- Ti2Pd5 [P-1], Mn substituting for Ti, 1 in 8: DFT (PBEsol) substitutional energy 1.37 eV
- calcium yttrium selenide (CaY2Se4) [P2/m], P atom occupying a Se lattice site (PSe) (5-fold site), 1 in every 16 substituted: r2SCAN+rVV10 (remark: doubtful: it includes the strain energy of another functional's geometry) substitutional energy 2.77 eV
- CdInSbTe [R3m], Bi atom occupying a Sb lattice site (BiSb), 1 in every 7 substituted: DFT (PBEsol) substitutional energy 0.30 eV
- stannite Cu2HgSiTe4 [I-42m], Bi substituting for Te, 1 in 16: hybrid DFT (HSE06) substitutional energy 1.44 eV
- HfRuCoAl [F-43m], Zn substituting for Al, 1 in 8: MACE-MPA-0 (machine-learned potential) substitutional energy 1.21 eV
- cubic rhenium trioxide, Br atom occupying an O lattice site (BrO), 1 in every 24 substituted: MACE-MPA-0 (machine-learned potential) substitutional energy 4.03 eV
- TiNiAl5 [R3m], Si substituting for Al (site 5 of 5), 1 in 20: DFT (r2SCAN) substitutional energy 0.14 eV
- niobium copper silicide (Nb4CuSi) [P4/mcc], Au atom occupying a Cu lattice site (AuCu), 1 in every 4 substituted: r2SCAN+SOC substitutional energy -0.18 eV
- FeGe2 [I4/mcm], Pb substituting for Ge, 1 in 16: SevenNet-0 (machine-learned potential) substitutional energy 0.53 eV
- ZrIr5P [P4/mmm], Nb substituting for Zr, 1 in 4: r2SCAN+SOC substitutional energy 0.36 eV
- Cu2InAlO4 [Imm2], Mg substituting for Al, 1 in 4: DFT (r2SCAN) substitutional energy 1.52 eV
- MgCu2SiS4 [Pmn21], Sr substituting for Mg, 1 in 4: hybrid DFT (HSE06) (remark: doubtful: it includes the strain energy of another functional's geometry) substitutional energy -0.97 eV